* outward diffusion of F at the Mo(111) surface, 1.9 F atoms/nm², from its most stable site up to 2.15 Å deep to that on the surface: BEEF-vdW + harmonic transition-state theory on rescaled rev-vdW-DF2 geometries and vibrations (remark: not checked against measurements) rate constant at 200 °C expressed as log₁₀(k/s⁻¹) 5.3, rate constant at 300 °C expressed as log₁₀(k/s⁻¹) 6.6, rate constant at 400 °C expressed as log₁₀(k/s⁻¹) 7.5
* inward diffusion of N at the Si-terminated hexagonal MoSi2(10-11) surface, the most weakly bound atom of an adsorbed layer of 5.6 N atoms/nm² (4 per cell), with the others left on the surface, from its most stable site on the surface to that up to 2.15 Å deep: r2SCAN+rVV10 + harmonic transition-state theory on rescaled rev-vdW-DF2 geometries and vibrations (remark: not checked against measurements; the layer reconstructs the surface, and other reconstructions may be lower; metastable, as a structure with another adatom moved lies lower; a whole plane shifted sideways, so it may depend on the slab's size; a lower route may have been missed; the saddle leads to a state with another adatom moved) rate constant at 200 °C expressed as log₁₀(k/s⁻¹) -1.4, rate constant at 300 °C expressed as log₁₀(k/s⁻¹) 1.1, rate constant at 400 °C expressed as log₁₀(k/s⁻¹) 2.8
* diffusion of subsurface N toward the Si/Ti-terminated Ti5Si3(0001) surface, 2.1 N atoms/nm², from its most stable site up to 2.15 Å deep to that on the surface: RPBE + harmonic transition-state theory on rescaled rev-vdW-DF2 geometries and vibrations (remark: not checked against measurements) rate constant at 200 °C expressed as log₁₀(k/s⁻¹) -7.9, rate constant at 300 °C expressed as log₁₀(k/s⁻¹) -4.2, rate constant at 400 °C expressed as log₁₀(k/s⁻¹) -1.6
* hydrogenated amorphous silicon, with 10% H (modelled as H12Si108), reaction Si-H + NH3 → Si-NH2 + H2 of one molecule with one Si-H bond, at one 1.5 Å bond picked for a low transition state, with the attacked Si bonded to H at 1.50, Si at 2.35, Si at 2.36 and Si at 2.38 Å, and the leaving H to 1 Si: transition-state theory on r2SCAN+rVV10 (remark: not checked against measurements; a learned potential made the glass; other bonds change too; may be several orders of magnitude too high; the highest of 2 saddles; includes the molecule's move from another atom, where it may react more easily; rough, as the saddle's unstable mode wasn't resolved; no tunnelling or back reaction) log10 of the first-order rate constant in s⁻¹ at 25 °C for a molecule adjacent to the bond -20.6